DFT-HSE06 predicts that the (010) face of TaNbNi2Al4 intermetallic (space group Cm) (film 3.8 angstroms in thickness) has a work function of 4.22 eV.
DFT-PBEsol gives the (10-10) face of LaPdPb intermetallic (space group P-62m) (film 6.7 angstroms in thickness) a work function of 2.97 eV.
WC gives the (100) face of CoGa2 intermetallic (space group I4/mmm) (film 7.9 angstroms in thickness) a work function of 4.42 eV.
r²SCAN+SOC gives the (110) face of CaLa4Zn5 intermetallic (space group P4/mmm) (film 7.8 angstroms in thickness) a work function of 3.13 eV.